- In2Al3P2As3 (space group Cm), neutral Al-on-P antisite (next to 4 Al), 30-atom cell: DFT-LDA (remark: doubtful) total magnetic moment per cell 0.213 μB, largest on-site spin moment 0.018 μB
- Rb2RhF6 (space group P-3m1), substitutional barium on the rubidium site, 1 in 6: r²SCAN+D3(BJ) total magnetic moment per cell 2 μB, largest on-site spin moment 0.429 μB
- ordered W0.5Mo0.5S1.5Te0.5 (space group R3m), neutral missing sulfur atom (site 3 of 3), 24-atom cell: AK13 total magnetic moment per cell 0.000 μB, largest on-site spin moment 0.000 μB
- WSe2, substitutional scandium on the tungsten site in a sheet, 14.3% Sc: DFT (PBEsol) (remark: doubtful: the moment doesn't fit the electron count, so bands are partly filled on this k-mesh) total magnetic moment per cell 0.555 μB, largest on-site spin moment 0.052 μB
- AcIrH6 (space group R-3m), substitutional zirconium on the actinium site, 1 in 4: r2SCAN meta-GGA total magnetic moment per cell 1 μB, largest on-site spin moment 0.736 μB
- MgMn2SnO6 (space group R3), neutral tin-on-manganese antisite (site 1 of 2), 40-atom cell: r²SCAN+rVV10 total magnetic moment per cell 29 μB, largest on-site spin moment 4.115 μB
- ordered Hg0.5Zn0.5S0.5Te0.5 (space group P-4m2), substitutional arsenic on the tellurium site (next to 4 Hg), 1 in 8: HSE06 hybrid DFT (remark: doubtful) total magnetic moment per cell 1 μB
- Mn2HfWO8 (space group Cmmm), substitutional sulfur on the oxygen site (next to 2 Mn and 1 W), 1 in 16: B3LYP (remark: not the ground state) total magnetic moment per cell 16 μB, largest on-site spin moment 3.736 μB
- Sr2HfPtO6 (space group C2/m), Bi substituting for Hf, 1 in 4: DFT (PBEsol) total magnetic moment per cell 0.987 μB, largest on-site spin moment 0.090 μB
- BaZrO3 (space group Imma), Bi substituting for Zr, 1 in 8: OFR2 (remark: doubtful: the moment doesn't fit the electron count, so bands are partly filled on this k-mesh) total magnetic moment per cell 0.757 μB, largest on-site spin moment 0.163 μB
- spinel ZnGa2O4 (space group Fd-3m), Ti substituting for Zn, 1 in 4: r2SCAN meta-GGA (remark: doubtful: the moment doesn't fit the electron count, so bands are partly filled on this k-mesh) total magnetic moment per cell 1.708 μB, largest on-site spin moment 1.246 μB
- wolframite-type ScTaO4, substitutional gallium on the tantalum site, 1 in 4: WC total magnetic moment per cell 2 μB, largest on-site spin moment 0.703 μB
- KCrO2 (space group C2/m), Pt substituting for Cr, 1 in 8: HSE06 hybrid DFT (remark: doubtful: the run may have ended in a false, metastable or unconverged electronic or spin state) total magnetic moment per cell 2 μB
- MgAl2O4 spinel (space group Fd-3m), Fe substituting for Al, 1 in 16: DFT (PBEsol) total magnetic moment per cell 5.001 μB, largest on-site spin moment 4.014 μB
- scheelite-type YVO4, neutral yttrium-on-vanadium antisite, 24-atom cell: OFR2 total magnetic moment per cell 2 μB, largest on-site spin moment 0.430 μB
- ferroelectric LiNbO3 (space group R3c), Ta substituting for Li, 1 in 14: r2SCAN meta-GGA total magnetic moment per cell 4 μB, largest on-site spin moment 0.264 μB